Computed values

We ran harmonic transition-state theory on r²SCAN+rVV10//rev-vdW-DF2 on the reaction CH3C(O)CHCHCHCH* + O* → CH3C(O)CHCHCHC* + OH* on the Ru(0001) surface (remark: the same calculation in rev-vdW-DF2 missed its lab check on barriers; close to its periodic image, so may depend on the cell's size) and found that its log10 of the site-normalized forward rate constant in s⁻¹ at unit coverages, 200 °C is -2.2, its log10 of the site-normalized forward rate constant in s⁻¹ at unit coverages, 300 °C is 0.5, its log10 of the site-normalized forward rate constant in s⁻¹ at unit coverages, 400 °C is 2.4 and its lg(k_rev/s⁻¹) at 300 °C, site-normalised, unit coverages is 4.4.
We ran harmonic transition-state theory on rev-vdW-DF2 on the loss of one Cl atom from adsorbed CH3Cl to the Mo(321) surface, leaving CH3* and Cl* (remark: this method missed its lab check on barriers) and found that its decadic logarithm of the forward rate coefficient in s⁻¹ at 200 °C is 11.5, its decadic logarithm of the forward rate coefficient in s⁻¹ at 300 °C is 11.7, its decadic logarithm of the forward rate coefficient in s⁻¹ at 400 °C is 11.9, its lg(k_rev/s⁻¹) at 300 °C, site-normalised, unit coverages is -12.5 and its base-10 logarithm of the reactive sticking coefficient at 300 °C is 0.0.